DFT results

Q: What does transition-state theory on rev-vdW-DF2//r²SCAN+rVV10 give for MoO2Cl2 adsorbed on a full inhibitor layer of aniline (bound by aniline → C6H6N* + H*; 1.7 per nm²), less one molecule per cell, on clean amorphous HfO$_2$ (1.19 nm² cell, gas at 10 Pa) (remark: not checked against measurements; one patch of a glass that a learned potential made; the reference layer relaxed to a lower form; with estimated vibrations)?
A: The log10 θ$_{mol}$,eq (fractional, non-reactive) at 400 °C is -1.2.